Relaxed structures from a DFT study of the reaction Si3H8* → SiH3SiH2SiH2* + H* on Ni-terminated δ-Ni2Si(100) (axes b < a < c) precovered with 2.9 PF3 per nm²

They can include metastable forms and reference structures, such as a clean host or a free molecule. Learned potentials proposed many of the starting structures, and made any amorphous part.

A slab (F9Ni48P3Si24), relaxed in rev-vdW-DF2 with the first 32 atoms held:
84
Lattice="10.2355 0 0 -0.551 10.2207 0 0 0 25" pbc="T T F"
Ni 0.311 1.679 6
Ni 7.85 4.234 6
Ni 5.154 6.789 6
Ni 2.457 9.344 6
Ni 4.737 0.949 6.646
Ni 2.041 3.504 6.646
Ni 9.58 6.059 6.646
Ni 6.883 8.614 6.646
Si 9.008 0.055 6.872
Si 6.311 2.61 6.872
Si 3.615 5.165 6.872
Si 0.918 7.72 6.872
Si 2.542 1.332 7.232
Si -0.155 3.887 7.232
Si 7.384 6.443 7.232
Si 4.687 8.998 7.232
Ni 8.507 2.226 7.459
Ni 5.81 4.782 7.459
Ni 3.114 7.337 7.459
Ni 0.417 9.892 7.459
Ni 6.777 0.401 8.104
Ni 4.081 2.956 8.104
Ni 1.384 5.511 8.104
Ni 8.923 8.067 8.104
Ni 0.762 2.154 8.508
Ni 8.3 4.709 8.508
Ni 5.604 7.264 8.508
Ni 2.907 9.819 8.508
Ni 9.268 0.329 9.154
Ni 6.571 2.884 9.154
Ni 3.874 5.439 9.154
Ni 1.178 7.994 9.154
Si 5 1.22 9.34
Si 2.306 3.776 9.32
Si 9.85 6.339 9.315
Si 7.14 8.901 9.313
Si 0.654 10.142 9.72
Si 8.734 2.456 9.797
Si 6.048 5.031 9.785
Si 3.321 7.571 9.809
Ni 2.779 1.575 9.905
Ni 0.074 4.125 9.9
Ni 7.648 6.723 9.891
Ni 4.907 9.235 9.917
Ni 7.168 0.854 10.535
Ni 4.511 3.385 10.527
Ni 1.794 5.913 10.575
Ni 9.431 8.61 10.723
Ni 0.334 1.591 11.079
Ni 7.892 4.277 11.05
Ni 5.183 6.825 11.055
Ni 2.357 9.36 11.083
Ni 1.981 3.447 11.529
Ni 9.575 6.054 11.528
Ni 6.868 8.597 11.522
Ni 4.697 0.88 11.563
Si 2.511 1.287 12.195
Ni 8.465 2.194 12.224
Si -0.188 3.865 12.21
Ni 5.775 4.733 12.226
Si 3.535 5.074 12.182
Si 7.353 6.405 12.159
Ni 3.075 7.297 12.236
Si 4.66 8.954 12.246
Si 8.395 10.197 12.239
Si 6.222 2.509 12.276
Si 0.833 7.652 12.285
Ni 0.407 9.888 12.717
Ni 6.738 0.335 12.886
Ni 4.02 2.899 12.854
Ni 1.347 5.448 12.965
Ni 8.805 7.967 13.05
P 1.149 0.108 14.752
P 1.439 5.14 15.019
P 8.216 7.477 14.993
F 2.042 1.316 15.264
F 8.291 5.952 15.41
F 6.699 7.729 15.362
F 10.09 0.486 15.569
F 0.538 4.02 15.675
F 2.819 4.695 15.652
F 1.198 9.23 15.708
F 1.104 6.308 16.027
F 8.848 8.077 16.308
